Calculated properties

According to r2SCAN, AlCu2(001) surface (Cmcm, orthorhombic) has a workfunction of 4.79 eV.

According to r2SCAN, N3ScZn3 (P6_3/mmc, hexagonal) has a net spin moment of 0.00 μB per atom.

At the r2SCAN level, CoPd (R-3m, rhombohedral) shows a density of 10.50 g/cm³, a signed distance to the hull of all other phases (positive above) of 80 meV per atom, an energy of cohesion of 4.35 eV per atom and a density of states at the Fermi level of 0.88 per eV per atom.

At the r2SCAN level, Cu2Fe13Si4 (R-3m, rhombohedral) shows a shear modulus of 65 GPa and an E of 174 GPa.

At the r2SCAN level, Al3F24GdIn12 (Fmmm, orthorhombic) (remark: the magnetic order is undecided) shows a net spin moment of 0.17 μB per atom.

According to r2SCAN, BeF4LuO4PZn (I-4m2, tetragonal) has a bulk modulus B_0 of 136 GPa.

At the r²SCAN+rVV10 level, ordered Ga1.5Al0.5O3 (Pna2_1, orthorhombic) shows a net spin moment of 0.00 μB per atom.

According to r²SCAN+U, Cu31NaO48 (R3, rhombohedral) has a heat of formation of -0.47 eV per atom.

At the HSE06 level, BAsO3 (R3c) shows a calculated smallest direct band-gap energy E_g,dir of 5.62 eV, a density of 2.89 g/cm³ and a signed distance to the hull of all other phases (positive above) of 60 meV per atom.

At the r2SCAN level, PtZr(210) surface (P4/nmm, tetragonal) shows a workfunction of 3.79 eV.

According to r2SCAN, GaMnPdRh(001) surface (P2_1/m, monoclinic) has a specific surface energy of 1.39 J/m².

At the HSE06 level, GaMg2O6Sb (R3, rhombohedral) shows a heat of formation of -2.16 eV per atom.

According to r2SCAN, K2Mo3O10 (Pnma, orthorhombic) has a net spin moment of 0.00 μB per atom.

At the r2SCAN level, C3Ta2W (P6_3/mmc, hexagonal) shows a shear modulus of 215 GPa and an E of 536 GPa.

At the r2SCAN level, MnNb3Sb2 (P2_1/m, monoclinic) shows a heat of formation of -0.21 eV per atom.

According to HSE06, Ca3Cu4O8W (R-3m, rhombohedral) has a volume of 14.5 Å3/atom.

At the r2SCAN level, CaN8Ti7 (Fm-3m, cubic) shows a net spin moment of 0.00 μB per atom.

At the HSE06 level, BaF2Ga2Ge2Mg2O10Zn (C2, monoclinic) shows a calculated smallest direct band-gap energy E_g,dir of 5.14 eV, a density of 4.58 g/cm³ and a signed distance to the hull of all other phases (positive above) of -3 meV per atom.

At the r²SCAN+rVV10 level, Cs2NH2 (C2) shows a heat of formation of -0.33 eV per atom.

At the r2SCAN level, FN4SiY3 (I4/mcm, tetragonal) shows a volume of 12.1 Å3/atom.

At the r²SCANh level, Cu2Se3Si (Cc, monoclinic) shows a net spin moment of 0.00 μB per atom.

According to r2SCAN, Mo3N12Ti8 (C2/m, monoclinic) has a bulk modulus B_0 of 276 GPa.

At the PBEsol level, Ba5F2Nb14O23Sc2 (I4/mmm, tetragonal) shows a net spin moment of 0.00 μB per atom.

According to r2SCAN, S3V2 (P6_322, hexagonal) has a heat of formation of -1.21 eV per atom.